Calculated properties

PET-MAD-S 1.6 (machine-learned potential) predicts that CsCuF6 [No. 148] has a bulk modulus of 12 GPa. PBEsol gives Sr2ZrNbO6 [No. 12] a bulk modulus of 167 GPa. HSE06 predicts that Li2HgSiS2Se2 [No. 42] has a bulk modulus of 40 GPa. PBEsol predicts that MoPt4 [No. 166] has a bulk modulus of 286 GPa.